We ran DFT (r2SCAN) on Ba3LaRh2O9 in P-3m1 and found that its Fermi-level DOS projected onto Ba 5d orbitals (per eV per Ba atom) is 0.074, its Fermi-level DOS projected onto La 5d orbitals (per eV per La atom) is 0.033, its Fermi-level DOS projected onto La 4f orbitals (per eV per La atom) is 0.022, its Fermi-level DOS projected onto Rh 4d orbitals (per eV per Rh atom) is 1.29 and its Fermi-level DOS projected onto O 2p orbitals (per eV per O atom) is 0.22.